Computed values

DFT (PBEsol) predicts that lanthanum replacing barium (12-fold site) in rhombohedral Ba4As (space group #166) (1 in 28) has a density of states N(E) averaged over approximately E_F ± 0.4 eV of 1.466 states/eV per atom.
hybrid DFT (HSE06) gives a neutral Se vacancy in Nb4GaTe6Se2 (space group Imm2) (26-atom cell) (remark: doubtful: the average over energy may be far from the value at the Fermi level itself, and can even change the other way) a density of states N(E) averaged over approximately E_F ± 0.4 eV of 0.267 states/eV per atom.